Simulation summary

At the PBE+rVV10L level, a neutral Cu-on-Y antisite in YPtCu4 (F-43m) (24-atom cell) shows an electronic density of states near the Fermi level (within about 0.4 eV) of 0.419 states/eV per atom.
At the rVV10 level, a (111) surface slab of TiPt₃ (thickness ≈ 9 Å) shows a calculated VBM–CBM gap of 0.00 eV.
According to PBE, w-aluminum nitride has a lattice parameter along the a axis of 3.128 angstrom, a c-axis lattice parameter of 5.015 angstrom, a crystal density of 3.203 g/cm³, a mean NN distance of 1.901 angstrom and a minimum atomic pair distance r_min of 1.901 angstrom. In experiments on AlN (P63mc), a = 3.111, c = 4.98 Å and the density is 3.26 g/cm³ (point group 6mm).
At the PBE level, a Sb-for-Sn substitution (Sb_Sn) in dolomite-type CaB₂SnO₆ (on 1 of 4 sublattice sites) shows a total spin magnetic moment of the cell of 1 μ_B and a largest atomic spin magnetic moment of 0.259 μ_B.
At the GFN1-xTB (tight binding) level, Ga4Al2P3As3 (Cm) shows an atomic volume of 22.6 Å3/atom.
According to r²SCAN, a neutral Ta antisite on the Al site (Ta_Al) in monoclinic aluminum tantalate (AlTaO₄) (P2/c) (supercell of 24 atoms) has a calculated largest energy gap near the Fermi level of 3.686 eV and a calculated energy separation between the highest filled and lowest empty states of 0.000 eV.
At the PBE level, the (001) surface of orthorhombic Ni₂CuSn (Cmcm) (4.3 Å thick film) shows an electronic density of states near the Fermi level (within about 0.2 eV) of 0.631 states/eV per atom.
According to PBEsol, the (110) surface of cubic MnPd₂Li (Fm-3m) (4.3 Å thick film) has a workfunction of 4.22 eV.